Computed values

At the harmonic transition-state theory on r2SCAN+rVV10//rev-vdW-DF2 level, CH3NCCH2* → CH3NC* + CH2* on Si-terminated RhSi(011) (MnP-type, b < a < c) (remark: the same calculation in rev-vdW-DF2 missed its lab check on barriers) shows a lg(k_fwd/s⁻¹) at 200 °C of -2.3, a lg(k_fwd/s⁻¹) at 300 °C of 0.4, a lg(k_fwd/s⁻¹) at 400 °C of 2.3, a log10 of the reverse rate coefficient in s⁻¹ per surface site at 300 °C, for unit coverages of the reacting species of 8.5 and a common logarithm of the reaction probability per molecule striking the surface from the gas at 300 °C of 0.0. At the r2SCAN+rVV10+SOC level, free-standing monolayer MoSi2N4 shows a calculated Eg of 1.90 eV. According to ωB97M-V without VV10//ωB97X-D3(BJ), gaseous SiH2(SiMe3) (name: dihydrido(trimethylsilyl)silicon) (remark: not checked against measurements) has a mean static electronic polarizability ⟨α⟩ of 15.2 Å3. At the r2SCAN meta-GGA level, the Σ21 (541)[-111] symmetric tilt grain boundary in CsCl-type IrAl (remark: not checked against measurements) shows a grain-boundary energy γGB of 1.313 J m-2 and an excess volume per unit interface area of 0.35 Å. At the r2SCAN+rVV10 level, a shorted FeCAP made of (001)-oriented Pca21 Hf0.5Zr0.5O2 and (111)-oriented, titanium-terminated TiN electrodes (8 cation planes thick, ordered alloy, rock-salt TiN strained to fit the film, abrupt single-domain model, polarization counted from cubic fluorite, polarized from bottom to top, with one O vacancy between cation planes 7 and 8 from the bottom, on a site that is threefold in the bulk, one per 79 Å², neutral cell, planes counted from the interface that the polarization points away from) (remark: not checked against measurements; the film became distorted at an interface) shows an average cation Bader charge in cation layer 1 of 2.19 e, an average cation Bader charge in cation layer 2 of 2.67 e, an average cation Bader charge in cation layer 3 of 2.67 e, an average cation Bader charge in cation layer 4 of 2.67 e, an average cation Bader charge in cation layer 5 of 2.67 e and an average cation Bader charge in cation layer 6 of 2.64 e. According to r2SCAN+rVV10, perovskite-phase NdAlO3 (fully relaxed, space group R-3c) (remark: not checked against measurements; functionals give different space groups; 4f levels left out) has an O contribution to the valence band maximum of 0.94, a Nd contribution to the valence band maximum of 0.06, a Nd contribution to the conduction band minimum of 0.80 and an O contribution to the conduction band minimum of 0.20. At the transition-state theory on ωB97M-V//r2SCAN+rVV10 level, H2 adsorbed on amorphous HfO2 with 6.7 OH per square nanometre, following O-H* + MoO2Cl2 → O-MoO2Cl* + HCl (1.19 nm² periodic slab, gas held at 10 Pa) (remark: not checked against measurements; one patch of a glass that a learned potential made) shows a log10 of the equilibrium fractional coverage of the molecular (non-dissociated) precursor state at 250 °C, ignoring its reactions of -7.3. At the scalar-relativistic CCSD(T) level, a single gas-phase pair of neutral Sc and Tl atoms (lowest potential curve found, separated-atom asymptote set to zero) (remark: not checked against measurements; lacks spin-orbit coupling, which matters here) shows an interaction energy at a separation of 1.8 Å of 9.096 eV, an interaction energy at a separation of 2.2 Å of 1.429 eV, an interaction energy at a separation of 2.4 Å of 0.123 eV and an interaction energy at a separation of 2.6 Å of -0.460 eV.